When a tungsten dopant on a hafnium site (site 2 of 2) in hexagonal Hf4SnAsN2 (space group P-6m2) (1 in 16) is calculated with DFT (PBEsol), the density of states within about 0.4 eV of the Fermi level is 0.382 states/eV per atom. When the (110) surface of Nb3SiN (space group Cmcm) (6.3 Å film) is calculated with DFT (PBEsol), the work function is 3.84 eV. When tetragonal MgCdS2 (space group P-4m2) is calculated with hybrid DFT (HSE06), the theoretical smallest direct gap is 2.999 eV. When tetragonal NaS (space group I4/mmm) is calculated with vdW-DF3-opt1, the theoretical band gap is 1.21 eV.